* Fe2O3 bulk phase (R-3c), etch reaction 1/2 Fe2O3(s) + 3 Hacac(g) → Fe(acac)3(g) + 1.5 H2O(g): HSE06-D3(BJ)//r2SCAN+rVV10 (remark: only r2SCAN+rVV10 has a lab check's verdict; another spin state is close in energy) overall reaction energy, normalised to the number of atoms removed 0.04 eV